Calculated properties

* rhombohedral intermetallic Y₂IrNi₃ [R-3m, rhombohedral], Co-on-Ir substitution (Co(Ir)), 1/4 substitution: BLYP near-Fermi-level density of states (DOS, window half-width ≈ 0.4 eV) 0.849 states/eV per atom, degree of spin polarisation around EF -5.58 %, total spin magnetic moment of the cell 0.891 μB, largest on-site spin moment 0.421 μB
* 1T-VS₂: LDA near-Fermi-level density of states (DOS, window half-width ≈ 0.4 eV) 0.646 states/eV per atom, degree of spin polarisation around EF 4.91 %, largest on-site spin moment 0.481 μB
* hexagonal lanthanum palladium copper germanide La₂PdCuGe₂ [P-6m2, hexagonal], Si-on-Ge substitution (Si(Ge)) (next to 3 Pd), 25% Si doping: AM05 near-Fermi-level density of states (DOS, window half-width ≈ 0.4 eV) 0.663 states/eV per atom
* gamma-TiAl [P4/mmm, tetragonal]: LDA near-Fermi-level density of states (DOS, window half-width ≈ 0.4 eV) 0.895 states/eV per atom
* orthorhombic intermetallic Sc₆Ag₅Sn [Immm, orthorhombic]: r2SCAN+D3(BJ) near-Fermi-level density of states (DOS, window half-width ≈ 0.4 eV) 0.843 states/eV per atom
* tetragonal intermetallic Ti₂NbWCu₂ [P4mm, tetragonal]: PBEsol near-Fermi-level density of states (DOS, window half-width ≈ 0.4 eV) 0.748 states/eV per atom, energy of mixing ΔE_mix (reference states: TiWCu and TiNbCu, both in space group P4/nmm) 4.014 meV atom⁻¹
* tetragonal intermetallic CoPt₂Ni₉ [P4/mmm, tetragonal], Ag-on-Pt substitution (Ag(Pt)), 1/8 substitution: r²SCAN near-Fermi-level density of states (DOS, window half-width ≈ 0.4 eV) 1.031 states/eV per atom, degree of spin polarisation around EF -70.88 %, total spin magnetic moment of the cell 38.3 μB, largest on-site spin moment 2.110 μB
* rhombohedral titanium molybdenum carbide Ti₃MoC₄ [R-3m, rhombohedral], neutral missing C atom (v(C)) (next to 6 Ti), 32-atom simulation cell: HSE06 near-Fermi-level density of states (DOS, window half-width ≈ 0.4 eV) 0.239 states/eV per atom
* Fe3Si [Fm-3m], Bi substituting for Fe (next to 8 Fe), 1 in 24: LDA near-Fermi-level density of states (DOS, window half-width ≈ 0.4 eV) 1.040 states/eV per atom, degree of spin polarisation around EF 16.26 %, total spin magnetic moment of the cell 31.67 μB, largest on-site spin moment 2.553 μB
* Lu5Sn3O [Fmmm], neutral Lu vacancy (site 1 of 3), 36-atom cell: SOGGA near-Fermi-level density of states (DOS, window half-width ≈ 0.4 eV) 0.486 states/eV per atom
* orthorhombic Co₃NiSiGe [Pmn2₁, orthorhombic]: HSE06 near-Fermi-level density of states (DOS, window half-width ≈ 0.4 eV) 0.239 states/eV per atom, degree of spin polarisation around EF -6.04 %, largest on-site spin moment 1.687 μB
* tetragonal intermetallic Hf₂Pt₉Ga [P4/mmm, tetragonal], neutral missing Hf atom (v(Hf)), 24-atom simulation cell: PBEsol near-Fermi-level density of states (DOS, window half-width ≈ 0.4 eV) 0.632 states/eV per atom
* Ba6RhPd2Au [R3]: r²SCAN near-Fermi-level density of states (DOS, window half-width ≈ 0.4 eV) 0.589 states/eV per atom
* Ni2B [I4/mcm], Cl substituting for B, 1 in 8: HSE06 near-Fermi-level density of states (DOS, window half-width ≈ 0.4 eV) 0.313 states/eV per atom
* α-Pt₂Si, Cu-on-Si substitution (Cu(Si)), 1/8 substitution: PBEsol (remark: doubtful: the cell's symmetry or starting geometry may have kept it from a lower structure) near-Fermi-level density of states (DOS, window half-width ≈ 0.4 eV) 0.270 states/eV per atom
* trigonal zinc niobium fluoride ZnNbF₆ [P312, trigonal]: r2SCAN+D3(BJ) near-Fermi-level density of states (DOS, window half-width ≈ 0.4 eV) 0.959 states/eV per atom
* hexagonal HoFe₃BC [P6₃/mmc, hexagonal]: PBEsol near-Fermi-level density of states (DOS, window half-width ≈ 0.4 eV) 1.385 states/eV per atom, degree of spin polarisation around EF -61.65 %, largest on-site spin moment 3.662 μB, energy of mixing ΔE_mix (reference states: HoFe₃B₂ and HoFe₃C₂, both in space group P6/mmm) 4.902 meV atom⁻¹
* SrFe2P4 [I4/mmm], Se substituting for P, 1 in 16: HSE12s (remark: doubtful: the cells may differ in a second way, such as a distortion that only some of them made, so their differences needn't come from the stated change) near-Fermi-level density of states (DOS, window half-width ≈ 0.4 eV) 0.190 states/eV per atom
* BaPt4In6 [P-6m2], Ga substituting for In (12-fold site), 1 in 18: r²SCAN near-Fermi-level density of states (DOS, window half-width ≈ 0.4 eV) 0.336 states/eV per atom
* trigonal Ga₂AlN₂As [P3m1, trigonal]: vdW-DF2 near-Fermi-level density of states (DOS, window half-width ≈ 0.4 eV) 0.110 states/eV per atom
* monoclinic palladium silver fluoride PdAgF₄ [P2₁/c, monoclinic], neutral Pd self-interstitial (Pdᵢ), 24-atom simulation cell: r2SCAN-L near-Fermi-level density of states (DOS, window half-width ≈ 0.4 eV) 0.411 states/eV per atom
* TiVN [P3m1]: r2SCAN+rVV10 near-Fermi-level density of states (DOS, window half-width ≈ 0.4 eV) 0.435 states/eV per atom
* Pd7Au [Fm-3m], Cu substituting for Pd (next to 2 Au and 10 Pd), 1 in 28: PBEsol near-Fermi-level density of states (DOS, window half-width ≈ 0.4 eV) 1.492 states/eV per atom
* rhombohedral intermetallic Ca₃Ir₂Ga [R-3c, rhombohedral], Ge-on-Ga substitution (Ge(Ga)), 1/4 substitution: r²SCAN near-Fermi-level density of states (DOS, window half-width ≈ 0.4 eV) 0.502 states/eV per atom
* monoclinic yttrium zirconium nitride Y₅ZrN₆ [C2/m, monoclinic], C-on-N substitution (C(N)) (site 1 of 2), 1/18 substitution: r²SCAN near-Fermi-level density of states (DOS, window half-width ≈ 0.4 eV) 0.103 states/eV per atom
* trigonal HfZr₃Sb₂As₂ [P3m1, trigonal]: r²SCAN near-Fermi-level density of states (DOS, window half-width ≈ 0.4 eV) 0.311 states/eV per atom
* rhombohedral intermetallic Hf₂Ti₃Rh [R-3m, rhombohedral], neutral Ti antisite on the Hf site (Ti(Hf)), 24-atom simulation cell: HSE03 near-Fermi-level density of states (DOS, window half-width ≈ 0.4 eV) 1.089 states/eV per atom
* rhombohedral intermetallic Rh₂ZnSn₄ [R-3m, rhombohedral], Ga-on-Zn substitution (Ga(Zn)), 1/4 substitution: HSE06 near-Fermi-level density of states (DOS, window half-width ≈ 0.4 eV) 0.337 states/eV per atom
* rhombohedral ordered W₀.₅Mo₀.₅ [R3, rhombohedral], neutral W antisite on the Mo site (W(Mo)) (14-fold site), 32-atom simulation cell: r²SCAN near-Fermi-level density of states (DOS, window half-width ≈ 0.4 eV) 0.478 states/eV per atom
* monoclinic lanthanum gold germanide La₂AuGe [P2₁/m, monoclinic], neutral Ar interstitial defect (Arᵢ), 32-atom simulation cell: r²SCAN near-Fermi-level density of states (DOS, window half-width ≈ 0.4 eV) 0.822 states/eV per atom
* monoclinic calcium nickel silicide CaNiSi₂ [C2/c, monoclinic], As-on-Si substitution (As(Si)) (4-fold site), 1/16 substitution: HSE06 near-Fermi-level density of states (DOS, window half-width ≈ 0.4 eV) 0.309 states/eV per atom
* tetragonal RuAsO₄ [I4₁md, tetragonal], neutral missing Ru atom (v(Ru)), 24-atom simulation cell: HSE06 (remark: doubtful: the run may have ended in a false, metastable or unconverged electronic or spin state) near-Fermi-level density of states (DOS, window half-width ≈ 0.4 eV) 0.118 states/eV per atom